{"compound": "titanium disilicide", "space_group": "Fddd", "system": "interstitial magnesium atom (Mg_{i})", "method": "PBEsol on r2SCAN geometries", "remark": "not checked against measurements; a lower, disordered structure isn't counted; it pushes an atom of Si off its site", "impurity formation energy of Mg with μ_Mg = E_bulk(Mg) [eV]": 4.03}
{"compound": "amorphous In-Ga-Zn-O (In:Ga:Zn = 1:1:2)", "system": "Zn atom (bonded to 4 O; 3.00 Å from the defect) at interstitial H (charge +1; as a hydroxyl; nearest metals Zn at 2.5 Å, Zn at 2.6 Å, Zn at 2.6 Å, Zn at 2.9 Å and Zn at 3.0 Å)", "method": "r2SCAN", "remark": "such values missed their lab check; a learned potential made the glass; includes a lasting rearrangement of the glass", "QCC C_Q for Zn-67 [MHz]": -19.4, "quadrupolar asymmetry parameter η_Q": 0.21}
{"compound": "2H-MoS2", "space_group": "P63/mmc", "system": "C on S's site next to Cl on S's site, 2H polytype, at the measured lattice, charge -1, C3v symmetry, local vibrational mode: the 2nd highest of 2", "method": "r2SCAN", "fraction of the mode's kinetic energy localized on the defect's C atom": 0.89, "kinetic energy fraction of the mode localised on the largest contributor of the 3 Mo neighbours at 1.99 Å from the defect C": 0.03, "kinetic energy fraction of the mode localized on the 2nd largest contributor of the 3 Mo neighbors at 1.99 Å from the defect C": 0.03, "kinetic energy fraction of the mode localised on the 3rd largest contributor of the 3 Mo neighbours at 1.99 Å from the defect C": 0.03, "fraction of the mode's kinetic energy on a nearby Cl atom": 0.03, "polar angle θ of the displacement relative to c (defect C) [deg]": 1}
{"compound": "EtOH adsorbed on Mo(110), with half a layer of O in threefold hollows (2×1)", "system": "associative (non-dissociative) adsorption at 0.89 nm⁻²", "method": "RPA@PBEsol//r2SCAN+rVV10", "remark": "not checked against measurements", "adsorption energy, negative when adsorption is favourable [eV]": -0.91}
{"compound": "amorphous SiO2 with 4.1 OH per nm²", "system": "C atom (in a molecule with no bond to the surface; bonded to O and Ru; one of 2 alike) of intact adsorbed RuCpEt(CO)2, coverage 0.69 per nm²", "method": "r2SCAN on r2SCAN+rVV10 geometries", "remark": "one small patch, and a learned potential made the glass; the surface is metastable, as it has a lower form", "ground-state partial charge on C from Bader analysis [e]": 0.98, "C Bader charge (core-hole state, incl. hole charge) [e]": 0.38, "extra electrons in the adsorbate's Bader volumes with the core hole relative to the ground state (overestimate of charge transfer)": 0.05, "initial-state C 1s CLS range over like atoms (max − min) [eV]": 0.22}
{"compound": "B/P co-doped amorphous silica (3 B and 2 P per 14 Si, Si28B6P4O75 supercell)", "system": "one Xe atom, closest guest–host pair Xe···O at 2.71 Å, in one cell's bottleneck, bounded by a ring of 5 Si, 2 B and 7 O and centred 2.01 Å from the nearest atom of the glass without the guest", "method": "r2SCAN+rVV10", "remark": "the glass is a bond-switching model; bonds of the glass change; counted from a lower form of the glass", "jump length across the barrier [Å]": 4.3, "greatest start-to-end displacement of an atom of the glass matrix in the activated hop [Å]": 1.2, "single-jump E_a from the less stable side (coarser settings) [eV]": 1.79, "single-hop migration barrier from the deeper site (coarser settings) [eV]": 2.45}
{"compound": "a-InGaZnO4 at a low density of 5.53 g/cm³", "system": "Ga atom (neighbours O at 1.76, 1.77 and 1.80 Å; nearest metal Ga at 2.94 Å; 2.39 Å from the defect) at an O vacancy (charge +2; the missing O was bonded to 1 In, 1 Ga and 2 Zn; nearest metals Ga at 2.4 Å, In at 2.5 Å, Zn at 2.5 Å, Zn at 2.8 Å and Ga at 3.2 Å)", "method": "LAK on r2SCAN geometries", "remark": "such values missed their lab check; a learned potential made the glass", "C_Q(⁷¹Ga) [MHz]": 63.4, "quadrupolar asymmetry parameter η_Q": 0.20}
{"compound": "reaction Mo(C6H6)2(g) + 2 SiH3N(CH3)2(g) → MoSi2(s) + 2 C6H6(g) + 2 CH3NCH2(g) + 4 H2(g)", "method": "ωB97M-V with measured sublimation enthalpies and rev-vdW-DF2's formation energy of the solid", "remark": "this method missed its lab check", "enthalpy change of the reaction at 298 K [eV]": -1.03}